Simulation summary

| Crystal | Symmetry | Case | Method | Remark | Result |
|---|---|---|---|---|---|
| Hf3SiC | Cmcm | -2.4% (001) biaxial strain | DFT-PBEsol | - | density of states within about 0.2 eV of the Fermi energy 0.538 states/eV per atom; elastic strain energy 20.90 meV atom⁻¹; mean in-plane normal stress in the tension-positive convention -8.533 GPa |
| PtMoSe3Te | Pm | - | SOGGA11 | - | density of states within about 0.2 eV of the Fermi energy 0.543 states/eV per atom |
| Sc4RhNi2Zn | R-3m | - | r²SCAN-L | - | density of states within about 0.2 eV of the Fermi energy 0.640 states/eV per atom |
| MgTi4Ag2Zn | R-3m | - | DFT-HSE06 | - | density of states within about 0.2 eV of the Fermi energy 0.498 states/eV per atom; spin polarization P close to the Fermi level -19.74 %; largest local magnetic moment (spin contribution) 1.120 Bohr magnetons |
| BaLaTi2C5 | P4/mmm | - | WC | - | density of states within about 0.2 eV of the Fermi energy 0.457 states/eV per atom |
| ZrPtSe3Te | Cm | at 0.5 gigapascals | DFT (LDA) | - | density of states within about 0.2 eV of the Fermi energy 0.253 states/eV per atom |
| CaBiSeS | R3m | - | HSE12s | - | density of states within about 0.2 eV of the Fermi energy 0.487 states/eV per atom; average electron speed at the Fermi level 4.567 10⁵ m/s |
| Fe2YO | Imma | - | DFT-PBEsol | - | density of states within about 0.2 eV of the Fermi energy 0.542 states/eV per atom; spin polarization P close to the Fermi level -43.55 %; largest local magnetic moment (spin contribution) 0.980 Bohr magnetons |
| tetragonal Cu3AsS4 | - | -2.4% (100) biaxial strain | DFT-PBEsol | - | density of states within about 0.2 eV of the Fermi energy 0.150 states/eV per atom; elastic strain energy 6.412 meV atom⁻¹; mean in-plane normal stress in the tension-positive convention -2.350 GPa |
| CaZnBiSb | I4/mmm | -0.5% biaxial strain in the (100) plane | DFT-r2SCAN | - | density of states within about 0.2 eV of the Fermi energy 0.123 states/eV per atom; elastic strain energy 0.291 meV atom⁻¹; mean in-plane normal stress in the tension-positive convention -0.343 GPa |
| Y4HfNi5 | P4/mmm | - | DFT-r2SCAN | - | density of states within about 0.2 eV of the Fermi energy 0.719 states/eV per atom |
| HfTi5C4 | P3m1 | - | AM05 | - | density of states within about 0.2 eV of the Fermi energy 0.315 states/eV per atom |
| Fe4MnPd2Ni | P4/mmm | - | DFT-PBEsol | - | density of states within about 0.2 eV of the Fermi energy 0.817 states/eV per atom; spin polarization P close to the Fermi level -54.02 %; largest local magnetic moment (spin contribution) 3.324 Bohr magnetons; magnetocrystalline anisotropy energy (MAE, easy axis positive) 0.073 meV atom⁻¹; magneto-crystalline anisotropy energy (MAE) per volume (positive values favour an easy axis) 0.936 MJ/m³; orbital contribution to the magnetic moment of the most magnetic element 0.009 Bohr magnetons |
| CaCoNiGa2 | P42/mmc | keeping the CaCoNiSi2 lattice | DFT-PBEsol | - | density of states within about 0.2 eV of the Fermi energy 0.524 states/eV per atom |
| ZrScNi7 | Cm | - | DFT-r2SCAN | - | density of states within about 0.2 eV of the Fermi energy 0.840 states/eV per atom |
| Ir3Rh5 | P4/mmm | - | DFT-PBEsol | - | density of states within about 0.2 eV of the Fermi energy 1.089 states/eV per atom |
| HfNiGa | P-62m | +2% uniaxial strain along [0001] | DFT-PBEsol | - | density of states within about 0.2 eV of the Fermi energy 0.401 states/eV per atom |
| HfZrVN2 | Cm | - | DFT-r2SCAN | - | density of states within about 0.2 eV of the Fermi energy 0.390 states/eV per atom |
| LaNiO2 | P4/mmm | +2.4% [001] uniaxial strain | HISS | - | density of states within about 0.2 eV of the Fermi energy 0.048 states/eV per atom; spin polarization P close to the Fermi level 72.68 %; largest local magnetic moment (spin contribution) 1.003 Bohr magnetons; elastic strain energy 6.063 meV atom⁻¹; σ (uniaxial, tension positive) 6.049 GPa |
| GeSb2Se2Te2 | R-3m | - | DFT-PBEsol | - | density of states within about 0.2 eV of the Fermi energy 0.429 states/eV per atom |
| Ta7Co | Im-3m | keeping the V7Co lattice | DFT-PBEsol | - | density of states within about 0.2 eV of the Fermi energy 0.594 states/eV per atom; largest local magnetic moment (spin contribution) 0.000 Bohr magnetons |
| ThSi2-type YSi2 | - | +0.5% (110) biaxial strain | DFT-HSE06 | - | density of states within about 0.2 eV of the Fermi energy 0.266 states/eV per atom; elastic strain energy 0.502 meV atom⁻¹; mean in-plane normal stress in the tension-positive convention 0.950 GPa |
| Mn3FePt4 | P4/mmm | - | PBEsol+SOC | not the ground state | density of states within about 0.2 eV of the Fermi energy 0.624 states/eV per atom; largest local magnetic moment (spin contribution) 3.769 Bohr magnetons; maximum on-site orbital magnetic moment (absolute value) 0.073 Bohr magnetons |
| Co2NiCu3Sn2 | Pm | - | DFT (LDA) | - | density of states within about 0.2 eV of the Fermi energy 0.808 states/eV per atom; spin polarization P close to the Fermi level -34.21 %; largest local magnetic moment (spin contribution) 0.842 Bohr magnetons |